Computed values

## SiO2(101) (α-cristobalite, 4.9 single silanols/nm²), reaction O-H* + AlH3(NMe3) → O-AlH2(NMe3)* + H2 (first ligand exchange), 1.63 nm² cell
r²SCAN+rVV10 results
change in outward dipole moment per cell from the pre-reaction to the post-reaction surface (any gaseous product removed): 0.58 e Å

## (111) surface of germanium with every outermost atom terminated by a single hydrogen atom, etch step (*Ge)GeF3 → *GeF + GeF2(g) (GeF2 leaving; once the site has reacted with 2 HF), 1.25 nm² cell
r²SCAN+rVV10 results
remark: may include the relief of strain in an etched pit
change in outward dipole moment per cell after the reaction step and removal of any gaseous product, relative to the surface before the step: 0.42 e Å

## (110) surface of silicon with every outermost atom terminated by a single hydrogen atom, etch step (*Si)(*SiH)2SiF + HF(g) + H2O(g) → (*Si)(*SiH)SiF2 + *SiH2 + H2O(g) (HF breaking the Si-Si chain bond, with H2O as the proton's relay), 1.25 nm² cell
r²SCAN+rVV10 results
change in surface-normal dipole per cell at the TS vs. the pre-reaction surface (outward positive): 0.15 e Å
Hirshfeld charge on the reacting F atom at the transition state: -0.21 e
Hirshfeld charge on the reacting O atom at the transition state: -0.15 e
change in outward dipole moment per cell after the reaction step and removal of any gaseous product, relative to the surface before the step: -0.04 e Å